Simulation summary

- amorphous indium zinc oxide (2:1 In:Zn) with one O replaced by N, charge +1, as N bonded to an O, with O bonded to In at 2.21 Å, In at 2.26 Å, and N bonded to Zn at 2.01 Å, In at 2.21 Å, In at 2.31 Å: DFT-r2SCAN (remark: a learned potential made the glass) length of the O–N bond 1.526 Å, harmonic frequency of the defect's highest localized mode with the host clamped 713 cm⁻¹, net charge on that O (Bader partitioning) -0.89 e, net charge on that N (Bader partitioning) -0.84 e